{"compound": "Bi in place of Si at the interface of NiSi(100) on Si(111)", "system": "0.65×10¹⁴ per cm²", "method": "r2SCAN meta-GGA", "remark": "the contact is strongly strained; the reference site may not be converged; an idealized interface; this method failed its lab check", "segregation energy from bulk Si [eV]": -0.74, "impurity segregation energy (interface minus bulk NiSi) [eV]": -1.53}
{"compound": "orthorhombic ScAlN₂(010) [wurtzite (10-10)] with a hexagonal BaNiO₃(112̄0) overlayer", "method": "r²SCAN+rVV10 with HSE06 band edges", "hole barrier from BaNiO₃ into ScAlN₂ [eV]": -1.00, "electron barrier from ScAlN₂ into BaNiO₃ [eV]": -2.02}
{"compound": "SrZrₓSn₁₋ₓO₃ (x = 0.25)/LaₓY₁₋ₓScO₃ (x = 0.5) heterostructure, pseudomorphic on SrZr₀.₂₅Sn₀.₇₅O₃(001)", "method": "a dielectric-dependent hybrid + SOC", "remark": "this method failed a lab check: barrier for electrons", "electron barrier from SrZr₀.₂₅Sn₀.₇₅O₃ into La₀.₅Y₀.₅ScO₃ [eV]": 1.467}
{"compound": "hexagonal ZnO(101̄0) covered by orthorhombic Mo₂C(010)", "method": "r²SCAN+rVV10", "shortest interfacial contact distance [Å]": 2.00, "interface dipole [eV]": -0.08}
{"compound": "I41/amd Mg2NF(001) on Pnma Ca2Si(100)", "method": "r²SCAN+rVV10 with HSE06 band edges", "hole barrier from Mg₂NF into Ca₂Si [eV]": -2.58, "electron barrier from Ca₂Si into Mg₂NF [eV]": 0.41}
{"compound": "ML BiOCl in contact with Zn(0001)", "method": "r²SCAN+rVV10 with HSE06 band edges", "remark": "this method failed a lab check: a barrier's change between two contacts, against spectra", "p-type Schottky barrier height [eV]": 3.763}
{"compound": "Rh on Cd2SeTe(001)", "method": "r²SCAN with HSE06 band edges", "remark": "this method failed a lab check: a barrier's change between two contacts on one III–V crystal; this method failed a lab check: a barrier's change between two nitrides or other such compounds on Si or Ge", "n-type Schottky barrier height [eV]": 0.22, "p-type Schottky barrier height [eV]": 0.87}
{"compound": "Sc₀.₈Hf₀.₂O₁.₃₇N₀.₁₅ on a GaN substrate", "method": "r²SCAN with hybrid band edges", "remark": "a learned potential made the glass; this method failed a lab check: barrier for electrons", "electron barrier from GaN into Sc₀.₈Hf₀.₂O₁.₃₇N₀.₁₅ [eV]": 1.64}